* MoS2: monolayer MoS2 with 3 Mo removed, structure 3be2a3: r2SCAN E$_{rel}$ (start = 0) -0.14 eV
* HfO2: polar orthorhombic HfO2 with 2 Si and 2 H added, and 2 Hf removed, structure 7560b3: PBEsol E$_{rel}$ (start = 0) -2.40 eV
* Al2O3: the α-Al2O3(0001) surface with 1 C, 1 F, 1 O and 1 H added, structure 78d7e7: PBEsol E$_{rel}$ (start = 0) -7.88 eV
* Si(001) + 1 Cl + 1 F + 2 H (structure 457717): PBEsol E$_{rel}$ (start = 0) 0.02 eV